formula	case	functional	remark	ionisation energy (from the bulk band edge, polarization's positive face) [eV]	ionisation energy (from the bulk band edge, polarization's negative face) [eV]
freestanding (101)-oriented HfO$_{2}$ thin film 4 cation layers thick, cut from the ferroelectric orthorhombic Pca2_1 phase	polar axis c, with 3 H2O taken up on each face and 1 × (H⁺ taken off on the positive face and H⁺ added on the negative face) per 36 Å² cell	r2SCAN+rVV10	the same calculation in HSE06 missed its lab check; sensitive to the arrangement of H; the k-mesh can miss a band edge	6.80	5.65